Task: estimate the GGA-PBEsol result for W at the Nb position (WNb) in MgTaNbO₆ (P4̄2₁m, #113) (sublattice concentration 1/4) (remark: doubtful: differences from other cells or methods may come from unequal k-meshes, smearings or other settings).
Answer: largest spin moment on one atom 0.185 μB